First-principles data

When MoO2Cl2 adsorbed on a full inhibitor layer of pinacolborane (bound by HBpin + H* → BC6H12O2* + H2; 2.8 per nm²), less one molecule per cell, on amorphous SiO2 with 4.1 OH per nm² (1.45 nm² cell) is calculated with r²SCAN+rVV10 (remark: not checked against measurements; one patch of a glass that a learned potential made; the slab has a lower form), the molecular E$_{ads}$, negative for exothermic adsorption is -0.64 eV.